Computed values

[DFT (r2SCAN)] LaLuPd2Si6 (P4mm): magnetization M = 0.00 μ_B/atom
[HSE06+D3] NH4Hg2I3 (P-42m): magnetization M = 0.00 μ_B/atom
[r2SCAN+rVV10] chalcopyrite ZnGeSb2: magnetization M = 0.00 μ_B/atom
[r2SCAN+rVV10] TlCrSn2Se6 (C2/m, No. 12) (remark: the magnetic order is undecided): magnetization M = 0.00 μ_B/atom
[optB86b-vdW] TlSiP (P-3m1, No. 164): magnetization M = 0.00 μ_B/atom
[r2SCAN+rVV10] In2P2S6 (R3, No. 146): magnetization M = 0.00 μ_B/atom
[DFT (r2SCAN)] SrGa2H2 (P-3m1, No. 164): magnetization M = 0.00 μ_B/atom
[DFT (r2SCAN)] PtP2 (platinum diphosphide) (Pnnm, No. 58): magnetization M = 0.00 μ_B/atom
[DFT (r2SCAN)] SrHf(BO3)2 (R-3, No. 148): magnetization M = 0.00 μ_B/atom
[DFT (r2SCAN)] CoNiBeSi (P4/nmm, No. 129): magnetization M = 0.18 μ_B/atom
[DFT (r2SCAN)] HfTcSb (I4/mmm): magnetization M = 0.00 μ_B/atom
[DFT (r2SCAN)] Li3NbPd2 (P4/mmm, No. 123): magnetization M = 0.00 μ_B/atom